First-principles data

| Formula | Space group | Theory | Remark | Energy of mixing from MgZnO2 and CdZnO2 in the Pmmm structure [meV/atom] |
|---|---|---|---|---|
| Mg$_{2}$CdZn$_{3}$O$_{6}$ | Pmmm | MACE-MPA-0 (machine-learned potential) | doubtful: the cell and its end members may not have kept one structure | 31.39 |